First-principles data

ωB97M-V/SMD//B3LYP-D4 run on Cd-S bond breaking by HCl(aq) in CdS modeled as a Cd(OH)(H2O)2-SH cluster, pathway with the new ligand coordinating to the metal first, 3 additional explicit waters, preformed etchant complex at 1 mol/L (remark: this method missed its lab check; includes the metal's uptake of water; the metal may hold too few waters) finished: Gibbs free energy of the reactant complex relative to the separated reactants at 25 °C = -74.8 kJ mol⁻¹, free energy of the Cd–Cl bond-forming transition state TS1 relative to the isolated reactants at 25 °C = -69.9 kJ mol⁻¹, relative free energy of the pre-cleavage intermediate carrying a new non-aqua ligand on the metal (25 °C, sum of isolated reactants set to zero) = -89.8 kJ mol⁻¹, Gibbs free energy of TS2 (Cd–S bond cleavage) relative to the separated reactants at 25 °C = -31.7 kJ mol⁻¹, free energy of the product complex with respect to the isolated reactants at 25 °C = -35.5 kJ mol⁻¹
LC-ωPBE-D3(BJ)/SMD//B3LYP-D4 run on cleavage of the Sn–O bond in the tin-oxo resist model cluster Sn(CH3)2(OH)-OSn(OH)2CH3 by aqueous H3PO4, 3 additional explicit water molecules, 1 M etchant, pathway in which the metal first binds the incoming group (remark: this method missed its lab check; includes the metal's uptake of water; the metal may hold too few waters; forms with a further bridge, which can be much lower, were left out) finished: Gibbs free energy of the reactant complex relative to the separated reactants at 25 °C = -38.2 kJ mol⁻¹, Gibbs energy of the first transition state relative to the separated reactants (Sn-O forms and Sn-O breaks, 25 °C) = -14.9 kJ/mol, relative free energy of the pre-cleavage intermediate carrying a new non-aqua ligand on the metal (25 °C, sum of isolated reactants set to zero) = -49.3 kJ mol⁻¹, free energy of the product complex with respect to the isolated reactants at 25 °C = -38.3 kJ mol⁻¹
LC-ωPBE-D3(BJ)/SMD//B3LYP-D4 run on cleavage by aqueous HF of the Hf–N bond in a Hf(OH)3-NH2 cluster modeling the oxidized surface of hafnium nitride, 3 additional explicit water molecules, 1 M etchant, pathway in which the metal first binds the incoming group (remark: this method missed its lab check; includes the metal's uptake of water; the metal may hold too few waters) finished: Gibbs free energy of the reactant complex relative to the separated reactants at 25 °C = -130.2 kJ mol⁻¹, free energy of the Hf–F bond-forming transition state TS1 relative to the isolated reactants at 25 °C = -87.0 kJ mol⁻¹, relative free energy of the pre-cleavage intermediate carrying a new non-aqua ligand on the metal (25 °C, sum of isolated reactants set to zero) = -167.8 kJ mol⁻¹, Gibbs free energy of TS2 (Hf–N bond cleavage) relative to the separated reactants at 25 °C = -110.1 kJ mol⁻¹, free energy of the product complex with respect to the isolated reactants at 25 °C = -159.4 kJ mol⁻¹
PBE0-D3(BJ)/SMD//B3LYP-D4 run on cleavage by aqueous H3PO4 of the Ge–N bond in a GeF3-NH2 cluster modeling the oxidized surface of germanium nitride, associative attack at 1 molar etchant, with 3 more water molecules included explicitly (remark: this method missed its lab check) finished: Gibbs free energy of the reactant complex relative to the separated reactants at 25 °C = 23.3 kJ mol⁻¹, ΔG of the first intermediate (adduct) vs. separated reactants at 25 °C = -50.6 kJ mol⁻¹, ΔG‡(TS2) with respect to the separated reactants for Ge–O bond formation at 25 °C = -30.8 kJ mol⁻¹, ΔG of the second intermediate vs. separated reactants (adduct, 25 °C) = -89.0 kJ mol⁻¹, ΔG‡(TS3) relative to separated reactants (Ge–N scission + 3 H transfers, 25 °C) = 0.1 kJ mol⁻¹, free energy of the product complex with respect to the isolated reactants at 25 °C = -77.5 kJ mol⁻¹
ωB97M-V/SMD//B3LYP-D4 run on NH3-facilitated reaction of water with SiH(SiH3)(OH)-SiH3 (a silicon cluster model) that breaks the Si–Si bond in aqueous solution, associative attack at 1 molar etchant, with 3 more water molecules included explicitly (remark: this method missed its lab check) finished: Gibbs free energy of the reactant complex relative to the separated reactants at 25 °C = 20.1 kJ mol⁻¹, G(TS1) − G(separated reactants) for Si–O bond formation with H transfer at 25 °C = 46.4 kJ mol⁻¹, ΔG of the first intermediate (adduct) vs. separated reactants at 25 °C = 40.8 kJ mol⁻¹, Gibbs free energy of TS2 (Si–Si bond cleavage) relative to the separated reactants at 25 °C = 51.8 kJ mol⁻¹, relative Gibbs energy ΔG of INT2 (bond cleaved, incoming group bound to the central atom, 25 °C, separated reactants as zero) = 32.9 kJ mol⁻¹, free energy of the third activated complex (H transfer) relative to the sum of the individual reactant free energies at 25 °C = 38.4 kJ mol⁻¹
r²SCAN-D4/SMD//B3LYP-D4 run on Si-O cleavage by aqueous HO2⁻ (O-O bond preserved) in a Si(OSiH3)(OH)2-OH cluster representing SiO2, associative attack at 1 molar etchant, with 3 more water molecules included explicitly (remark: this method missed its lab check) finished: Gibbs free energy of the reactant complex relative to the separated reactants at 25 °C = -22.0 kJ mol⁻¹, free energy of the Si–O bond-forming transition state TS1 relative to the isolated reactants at 25 °C = 13.4 kJ mol⁻¹, G(adduct intermediate) − G(separated reactants) at 25 °C = 2.6 kJ mol⁻¹, ΔG(TS2, Si–O cleavage + H transfer) vs. separated reactants at 25 °C = 45.2 kJ mol⁻¹, free energy of the product complex with respect to the isolated reactants at 25 °C = -2.3 kJ mol⁻¹
DLPNO-CCSD(T)/CBS//B3LYP-D4 plus ωB97M-V/SMD solvation run on Si-H cleavage by NH2O⁻(aq) in Si(OH)3-H, associative attack at 1 molar etchant, with 3 more water molecules included explicitly (remark: this method missed its lab check) finished: Gibbs free energy of the reactant complex relative to the separated reactants at 25 °C = -29.1 kJ mol⁻¹, free energy of the Si–O bond-forming transition state TS1 relative to the isolated reactants at 25 °C = 12.0 kJ mol⁻¹, ΔG of the first intermediate (adduct) vs. separated reactants at 25 °C = -3.5 kJ mol⁻¹, Gibbs free energy of TS2 (Si–H bond cleavage) relative to the separated reactants at 25 °C = 46.2 kJ mol⁻¹, relative Gibbs energy ΔG of INT2 (bond cleaved, incoming group bound to the central atom, 25 °C, separated reactants as zero) = 19.9 kJ mol⁻¹, free energy of the product complex with respect to the isolated reactants at 25 °C = -97.7 kJ mol⁻¹
ωB97M-V/SMD//B3LYP-D4 run on the aqueous cleavage of the Si-O bond of Si(OSiH3)2F-OSiH3 (a cluster model of SiO2) by acetic acid, 3 further explicit waters, etchant at 1 mol/L, associative path (remark: this method missed its lab check) finished: Gibbs free energy of the reactant complex relative to the separated reactants at 25 °C = 24.8 kJ mol⁻¹, free energy of the Si–O bond-forming transition state TS1 relative to the isolated reactants at 25 °C = 56.4 kJ mol⁻¹, G(adduct intermediate) − G(separated reactants) at 25 °C = 53.9 kJ mol⁻¹, ΔG(TS2, Si–O cleavage + H transfer) vs. separated reactants at 25 °C = 75.9 kJ mol⁻¹, free energy of the product complex with respect to the isolated reactants at 25 °C = 60.9 kJ mol⁻¹
LC-ωPBE-D3(BJ)/SMD//B3LYP-D4 run on the aqueous cleavage of the Si-C bond of Si(OH)3-CH3 (a cluster model of a low-k organosilicate) by OH⁻, 1 further explicit water, etchant at 1 mol/L, associative path (remark: this method missed its lab check; with so few waters the separated reactants lie too high, so the etchant seems too reactive) finished: Gibbs free energy of the reactant complex relative to the separated reactants at 25 °C = -10.7 kJ mol⁻¹, G(TS1) − G(separated reactants) for Si–O bond formation with H transfer at 25 °C = 39.2 kJ mol⁻¹, G(adduct intermediate) − G(separated reactants) at 25 °C = 15.7 kJ mol⁻¹, G_rel of TS2 (Si–C scission + 2 H transfers, 25 °C, zero at isolated reactants) = 109.8 kJ mol⁻¹, free energy of the product complex with respect to the isolated reactants at 25 °C = -107.9 kJ mol⁻¹
LC-ωPBE-D3(BJ)/SMD//B3LYP-D4 run on aqueous oxidation of the Ge-Si bond of Ge(OH)2-Si on an edge of a ten-atom cage cut from silicon and capped with H, as on a (100) face, with Si elsewhere (a cluster model of SiGe) by H2O2, 3 more waters included explicitly, 1 mol dm⁻³ etchant, oxidation proceeds stepwise (remark: this method missed its lab check) finished: Gibbs free energy of the reactant complex relative to the separated reactants at 25 °C = 15.9 kJ mol⁻¹, relative Gibbs free energy of TS1 (Si-O bond forming and 2 H transfers, 25 °C, separated reactants set to zero) = 89.5 kJ mol⁻¹, relative Gibbs free energy of Int1 (bond unbroken, 25 °C, separated reactants = 0) = 74.7 kJ mol⁻¹, ΔG(INT2) vs. separated reactants (bond broken, site left vacant, 25 °C) = 68.4 kJ mol⁻¹, Gibbs energy of the third transition state relative to the separated reactants (Ge-O forms, O-O breaks and 2 H transfers, 25 °C) = 118.9 kJ/mol, free energy of the product complex with respect to the isolated reactants at 25 °C = -414.5 kJ mol⁻¹
LC-ωPBE-D3(BJ)/SMD//B3LYP-D4 run on Ga–P oxidation by H2O2(aq) in GaP modeled as the Ga(OH)2(H2O)-PH2 cluster, with 1 more explicit water and 1 M etchant, oxidation over multiple steps (remark: this method missed its lab check; includes the metal's uptake of water; the metal may hold too few waters) finished: Gibbs free energy of the reactant complex relative to the separated reactants at 25 °C = 5.8 kJ mol⁻¹, free energy of the Ga–O bond-forming transition state TS1 relative to the isolated reactants at 25 °C = 36.8 kJ mol⁻¹, G(first intermediate) − G(separated reactants) at 25 °C (intermediate with the bond intact and a new non-water group on the metal) = 23.1 kJ mol⁻¹, ΔG(TS2, 3 H transfers) vs. separated reactants at 25 °C = 66.2 kJ mol⁻¹, ΔG(IM2) relative to isolated reactants (bond unbroken, new metal-bound group other than H₂O, T = 25 °C) = 23.7 kJ mol⁻¹, Gibbs energy of the third transition state relative to the separated reactants (P-O forming, Ga-P breaking, O-O breaking and H transfer, 25 °C) = 120.5 kJ mol⁻¹
ωB97M-V/C-PCM//B3LYP-D4 run on Si–O bond cleavage in Si(OSiH3)2(OH)-OH (SiO2 cluster model) by HF with HCl in aqueous solution, reactants plus 3 explicit H2O, preformed etchant complex conc. 1 M, associative mechanism (remark: this method missed its lab check) finished: Gibbs free energy of the reactant complex relative to the separated reactants at 25 °C = 20.3 kJ mol⁻¹, relative Gibbs free energy of TS1 (Si-F bond forming and 3 H transfers, 25 °C, separated reactants set to zero) = 61.1 kJ mol⁻¹, G(adduct intermediate) − G(separated reactants) at 25 °C = 17.6 kJ mol⁻¹, Gibbs free energy of TS2 (Si–O bond cleavage) relative to the separated reactants at 25 °C = 24.7 kJ mol⁻¹, free energy of the product complex with respect to the isolated reactants at 25 °C = -0.1 kJ mol⁻¹
ωB97M-V/C-PCM//B3LYP-D4 run on the aqueous oxidation of the Si-H bond of Si(GeH3)(SiH3)2-H (a cluster model of SiGe) by H2O2, 3 further explicit waters, etchant at 1 mol/L, multistep oxidation (remark: this method missed its lab check) finished: Gibbs free energy of the reactant complex relative to the separated reactants at 25 °C = 41.2 kJ mol⁻¹, G(adduct intermediate) − G(separated reactants) at 25 °C = 110.3 kJ mol⁻¹, Gibbs free energy of TS2 (H–O bond formation, Si–H and O–O bond cleavage) relative to the separated reactants at 25 °C = 145.4 kJ mol⁻¹, free energy of the product complex with respect to the isolated reactants at 25 °C = -375.1 kJ mol⁻¹
PBE0-D3(BJ)/SMD//B3LYP-D4 run on the aqueous cleavage of the Hf-O bond of Hf(OH)3-OHf(OH)3 (a cluster model of HfO2) by H2O2 (keeping its O-O bond), 3 further explicit waters, etchant at 1 mol/L, a path on which the metal first binds the new group (remark: this method missed its lab check; includes the metal's uptake of water; the metal may hold too few waters; forms with a further bridge, which can be much lower, were left out) finished: Gibbs free energy of the reactant complex relative to the separated reactants at 25 °C = -64.8 kJ mol⁻¹, free energy of the Hf–O bond-forming transition state TS1 relative to the isolated reactants at 25 °C = -51.0 kJ mol⁻¹, G(first intermediate) − G(separated reactants) at 25 °C (intermediate with the bond intact and a new non-water group on the metal) = -73.4 kJ mol⁻¹, ΔG(IM2) relative to isolated reactants (bond unbroken, new metal-bound group other than H₂O, T = 25 °C) = -90.1 kJ mol⁻¹, relative Gibbs energy of IM3 (bond unbroken, new non-aqua ligand on the metal center, separated reactants = 0, 25 °C) = -89.2 kJ mol⁻¹, ΔG(TS4) vs. separated reactants (Hf–O cleavage, 25 °C) = -43.1 kJ mol⁻¹
ωB97M-V/C-PCM//B3LYP-D4 run on Ge–Si bond cleavage in Ge(SiH3)2(OH)-SiH3 (a cluster model of SiGe) by NH2O⁻ in aqueous solution, associative attack at 1 molar etchant, with 3 more water molecules included explicitly (remark: this method missed its lab check) finished: Gibbs free energy of the reactant complex relative to the separated reactants at 25 °C = -4.3 kJ mol⁻¹, G(TS1) − G(separated reactants) for Ge–O bond formation with H transfer at 25 °C = 15.0 kJ mol⁻¹, ΔG of the first intermediate (adduct) vs. separated reactants at 25 °C = 10.4 kJ mol⁻¹, relative Gibbs energy ΔG of INT2 (bond cleaved, incoming group bound to the central atom, 25 °C, separated reactants as zero) = 62.7 kJ mol⁻¹, free energy of the third activated complex (H transfer) relative to the sum of the individual reactant free energies at 25 °C = 76.6 kJ mol⁻¹, free energy of the product complex with respect to the isolated reactants at 25 °C = -3.1 kJ mol⁻¹
PBE0-D3(BJ)/SMD//B3LYP-D4 run on H3O⁺-assisted hydrolysis of ScCl2(H2O)–NHSc(OH)2(H2O) (a cluster mimicking ScN) at the Sc–N bond in water, hydrolysis reaction, 3 additional explicit waters, etchant concentration 1 mol/L (remark: this method missed its lab check; includes the metal's uptake of water; the metal may hold too few waters; forms with a further bridge, which can be much lower, were left out) finished: Gibbs free energy of the reactant complex relative to the separated reactants at 25 °C = -112.3 kJ mol⁻¹, Gibbs energy of the transition state relative to the separated reactants (Sc-N breaks and 2 H transfers, 25 °C) = -53.3 kJ/mol, free energy of the product complex with respect to the isolated reactants at 25 °C = -159.0 kJ mol⁻¹
PBE0-D3(BJ)/SMD//B3LYP-D4 run on the aqueous oxidation of the Si-C bond of Si(OH)F2-CH2SiH3 (a cluster model of SiC or SiCO) by peracetic acid, 3 further explicit waters, etchant at 1 mol/L, multistep oxidation (remark: this method missed its lab check) finished: Gibbs free energy of the reactant complex relative to the separated reactants at 25 °C = 17.8 kJ mol⁻¹, ΔG of the first intermediate (adduct) vs. separated reactants at 25 °C = 54.1 kJ mol⁻¹, relative Gibbs energy of TS2 (Si-O formation and H transfer, 25 °C, separated reactants = 0) = 80.5 kJ mol⁻¹, ΔG of the second intermediate vs. separated reactants (adduct, 25 °C) = 47.9 kJ mol⁻¹, Gibbs energy of the third transition state relative to the separated reactants (C-O forms, Si-C breaks and O-O breaks, 25 °C) = 113.3 kJ/mol, free energy of the product complex with respect to the isolated reactants at 25 °C = -290.9 kJ mol⁻¹
LC-ωPBE-D3(BJ)/SMD//B3LYP-D4 run on aqueous-phase H2SO5 oxidation of the Si-Si bond in Si(OH)F-Si on a silicon (100) surface modeled by an edge of a ten-atom silicon cage with H termination, multi-step oxidation pathway, 3 extra explicit waters, 1 mol L⁻¹ pre-associated etchant (remark: this method missed its lab check) finished: Gibbs free energy of the reactant complex relative to the separated reactants at 25 °C = 14.0 kJ mol⁻¹, G(TS1) − G(separated reactants) for Si–O bond formation with H transfer at 25 °C = 60.8 kJ mol⁻¹, G(adduct intermediate) − G(separated reactants) at 25 °C = 61.5 kJ mol⁻¹, ΔG(25 °C) for separated reactants → TS2 (Si–Si and O–O cleavage with Si–O formation and H transfer) = 83.9 kJ mol⁻¹, free energy of the product complex with respect to the isolated reactants at 25 °C = -507.0 kJ mol⁻¹
ωB97M-V/SMD//B3LYP-D4 run on Si-Si oxidation in Si(SiH3)2F-SiH3 (Si cluster model) by aqueous H2O2 + NH3, multi-step oxidation pathway, 3 extra explicit waters, 1 mol L⁻¹ pre-associated etchant (remark: this method missed its lab check) finished: Gibbs free energy of the reactant complex relative to the separated reactants at 25 °C = 22.6 kJ mol⁻¹, G(adduct intermediate) − G(separated reactants) at 25 °C = 1.9 kJ mol⁻¹, ΔG(25 °C) for separated reactants → TS2 (Si–Si and O–O cleavage with Si–O formation and H transfer) = 33.3 kJ mol⁻¹, free energy of the product complex with respect to the isolated reactants at 25 °C = -499.5 kJ mol⁻¹
ωB97M-V/SMD//B3LYP-D4 run on Ge–Si bond cleavage in GeH2(SiH3)-SiH3 (a cluster model of SiGe) by HF2⁻ in aqueous solution, 1 further explicit water, etchant at 1 mol/L, direct path with no adduct (remark: this method missed its lab check; with so few waters the separated reactants lie too high, so the etchant seems too reactive) finished: Gibbs free energy of the reactant complex relative to the separated reactants at 25 °C = 31.2 kJ mol⁻¹, Gibbs energy of the transition state relative to the separated reactants (Si-F forms, Ge-F forms, Ge-Si breaks and H transfer, 25 °C) = 154.4 kJ/mol, free energy of the product complex with respect to the isolated reactants at 25 °C = 19.1 kJ mol⁻¹
ωB97M-V/SMD//B3LYP-D4 run on Si-C bond oxidation of SiF3-CH2SiH3 (cluster model for SiC or SiCO) by aqueous H2O2/F⁻, multi-step oxidation pathway, 3 extra explicit waters, 1 mol L⁻¹ pre-associated etchant (remark: this method missed its lab check) finished: Gibbs free energy of the reactant complex relative to the separated reactants at 25 °C = 25.3 kJ mol⁻¹, ΔG of the first intermediate (adduct) vs. separated reactants at 25 °C = -20.6 kJ mol⁻¹, ΔG of the second intermediate vs. separated reactants (adduct, 25 °C) = 46.2 kJ mol⁻¹, free energy of the product complex with respect to the isolated reactants at 25 °C = -328.1 kJ mol⁻¹
LC-ωPBE-D3(BJ)/SMD//B3LYP-D4 run on In–O bond cleavage in InF2(H2O)-OIn(OH)2(H2O) (a cluster model of In2O3) by HF2⁻ in aqueous solution, 3 additional explicit water molecules, 1 M etchant, pathway in which the metal first binds the incoming group (remark: this method missed its lab check; includes the metal's uptake of water; the metal may hold too few waters; forms with a further bridge, which can be much lower, were left out) finished: Gibbs free energy of the reactant complex relative to the separated reactants at 25 °C = -71.0 kJ mol⁻¹, ΔG‡(TS2) with respect to the separated reactants for In–F bond formation at 25 °C = -48.9 kJ mol⁻¹, relative Gibbs energy of IM3 (bond unbroken, new non-aqua ligand on the metal center, separated reactants = 0, 25 °C) = -44.1 kJ mol⁻¹
r²SCAN-D4/SMD//B3LYP-D4 run on the aqueous cleavage of the Si-O bond of Si(OSiH3)(OH)2-OSiH3 (a cluster model of SiO2) by water, 2 further explicit waters, in pure water, associative path (remark: this method missed its lab check) finished: Gibbs free energy of the reactant complex relative to the separated reactants at 25 °C = 8.8 kJ mol⁻¹, free energy of the Si–O bond-forming transition state TS1 relative to the isolated reactants at 25 °C = 54.5 kJ mol⁻¹, ΔG of the first intermediate (adduct) vs. separated reactants at 25 °C = 50.6 kJ mol⁻¹, ΔG of the second intermediate vs. separated reactants (adduct, 25 °C) = 75.2 kJ mol⁻¹, free energy of the product complex with respect to the isolated reactants at 25 °C = 21.0 kJ mol⁻¹
r²SCAN-D4/SMD//B3LYP-D4 run on Ge-Se bond breaking by HCl(aq) in GeSe modeled as a GeH2(OH)-SeGeH3 cluster, reactants plus 3 explicit H2O, preformed etchant complex conc. 1 M, associative mechanism (remark: this method missed its lab check) finished: Gibbs free energy of the reactant complex relative to the separated reactants at 25 °C = 11.3 kJ mol⁻¹, G(adduct intermediate) − G(separated reactants) at 25 °C = 41.6 kJ mol⁻¹, Gibbs free energy of TS2 (Ge–Se bond cleavage) relative to the separated reactants at 25 °C = 58.8 kJ mol⁻¹, free energy of the product complex with respect to the isolated reactants at 25 °C = 35.2 kJ mol⁻¹
r²SCAN-D4/SMD//B3LYP-D4 run on the aqueous oxidation of the Si-Si bond of SiH(OH)-Si on an edge of a ten-atom cage cut from silicon and capped with H, as on a (100) face (a cluster model of silicon) by H2O2 with HF, 3 further explicit waters, etchant at 1 mol/L, its parts already together, multistep oxidation (remark: this method missed its lab check) finished: Gibbs free energy of the reactant complex relative to the separated reactants at 25 °C = 9.6 kJ mol⁻¹, relative Gibbs free energy of TS1 (Si-O bond forming and 5 H transfers, 25 °C, separated reactants set to zero) = 52.6 kJ mol⁻¹, G(adduct intermediate) − G(separated reactants) at 25 °C = 43.2 kJ mol⁻¹, ΔG(TS2) vs. separated reactants (Si–O forming, Si–Si and O–O breaking, 3 H transfers, 25 °C) = 42.1 kJ mol⁻¹, free energy of the product complex with respect to the isolated reactants at 25 °C = -480.4 kJ mol⁻¹
ωB97M-V/SMD//B3LYP-D4 run on Ti-O bond breaking by H2SO4(aq) in TiO2 modeled as a Ti(OH)3-OTi(OH)3 cluster, pathway with the new ligand coordinating to the metal first, 3 additional explicit waters, preformed etchant complex at 1 mol/L (remark: this method missed its lab check; includes the metal's uptake of water; the metal may hold too few waters; forms with a further bridge, which can be much lower, were left out) finished: Gibbs free energy of the reactant complex relative to the separated reactants at 25 °C = -45.6 kJ mol⁻¹, G(first intermediate) − G(separated reactants) at 25 °C (intermediate with the bond intact and a new non-water group on the metal) = -63.0 kJ mol⁻¹, G(TS2) − G(separated reactants) for H transfer at 25 °C = -30.4 kJ mol⁻¹, ΔG(IM2) relative to isolated reactants (bond unbroken, new metal-bound group other than H₂O, T = 25 °C) = -49.8 kJ mol⁻¹, Gibbs energy ΔG of the Ti–O bond-breaking transition state TS3 at 25 °C referenced to infinitely separated reactants = -25.0 kJ mol⁻¹, free energy of the product complex with respect to the isolated reactants at 25 °C = -32.0 kJ mol⁻¹
ωB97M-V/C-PCM//B3LYP-D4 run on Si–O bond scission in aqueous Si(OSiH3)3-OSiH3, a molecular model of SiO2, by H2O with the aid of NH3, associative attack at 1 molar etchant, with 3 more water molecules included explicitly (remark: this method missed its lab check) finished: Gibbs free energy of the reactant complex relative to the separated reactants at 25 °C = 39.4 kJ mol⁻¹, G(TS1) − G(separated reactants) for Si–O bond formation with H transfer at 25 °C = 74.1 kJ mol⁻¹, G(adduct intermediate) − G(separated reactants) at 25 °C = 38.7 kJ mol⁻¹, Gibbs free energy of TS2 (Si–O bond cleavage) relative to the separated reactants at 25 °C = 76.3 kJ mol⁻¹, free energy of the product complex with respect to the isolated reactants at 25 °C = 25.1 kJ mol⁻¹